## Heusler-type trimanganese silicide
r2SCAN meta-GGA results
mean phonon frequency (Mn): 238 cm-1
mean phonon frequency (Si): 271 cm-1

## Cr1 Se3 Sn1 (P21/m, monoclinic), at 600 K
r2SCAN+rVV10 results
median free path (heat carriers): 29 nm
median speed (heat carriers): 2.1 km/s
median lifetime (heat carriers): 11 ps

## C4H14F5InN2 (Ibam, orthorhombic), valence-band holes
r2SCAN with spin–orbit coupling results
remark: The holes are so heavy that they may hop rather than move in bands, which the calculation assumes
Seebeck coefficient at 900 K (doping 1e+18 per cm³): 862 μV/K
Seebeck coefficient at 900 K (doping 1e+19 per cm³): 664 μV/K
Seebeck coefficient at 900 K (doping 1e+20 per cm³): 465 μV/K
Seebeck coefficient at 900 K (doping 1e+21 per cm³): 266 μV/K

## Cd1 Cu2 S2 Si1 Te2 (C2, monoclinic), at 300 K
r2SCAN meta-GGA results
frequency below which heat is carried in 100 nm grains (50%): 37 cm-1
frequency below which heat is carried in 100 nm grains (90%): 66 cm-1

## GaTe (R-3m), at 600 K
r2SCAN+rVV10 results
frequency below which heat is carried (50%): 42 cm-1
frequency below which heat is carried (90%): 79 cm-1

## As2 Mn1 O8 Zr1 (I-4m2, tetragonal)
r2SCAN+U results
mean phonon frequency (Mn): 185 cm-1
mean phonon frequency (Zr): 224 cm-1
mean phonon frequency (As): 337 cm-1
mean phonon frequency (O): 462 cm-1

## ZnGa2SeS3 (P1), at 300 K
r2SCAN meta-GGA results
lattice thermal conductivity (a): 11 W/(m K)
lattice thermal conductivity (b): 11 W/(m K)
lattice thermal conductivity (c): 13 W/(m K)

## Sb1 Se2 (C2/m, monoclinic), mobile electrons
HSE06 with spin–orbit coupling results
Seebeck coefficient at 900 K (doping 1e+18 per cm³): -577 μV/K
Seebeck coefficient at 900 K (doping 1e+19 per cm³): -401 μV/K
Seebeck coefficient at 900 K (doping 1e+20 per cm³): -224 μV/K
Seebeck coefficient at 900 K (doping 1e+21 per cm³): -89 μV/K

## K1 Nd1 O8 S2 (P-1, triclinic)
r2SCAN meta-GGA results
formation energy: -2.26 eV per atom

## hexagonal zinc thioindate (P-3m1, trigonal)
r2SCAN with spin–orbit coupling results
remark: The undoped crystal's own electrons and holes change the coefficient by 10 μV/K or more up to 10¹⁹ per cm³ at 600 K and up to 10²⁰ at 900 K, and the second set's often at heavier doping and lower temperature too. Those values, of which some even have their sign reversed, hang on the gap, and on giving electrons and holes the same relaxation time. r2SCAN usually makes a gap too narrow. HSE06 gives these bands a gap of 1.00 eV
undoped carriers of each sign (300 K): 1.3e+15 per cm³
undoped carriers of each sign (600 K): 5.2e+17 per cm³
undoped carriers of each sign (900 K): 4.6e+18 per cm³

## lithium vanadium diphosphate (P21, monoclinic)
r2SCAN+U and HSE06 results
static dielectric constant: 6.6

## Ge1 Si1 Ti1 (C2/c, monoclinic), Si 2p3/2 XPS peak
HSE06 hybrid DFT results
binding energy from the Fermi level: 99.05 eV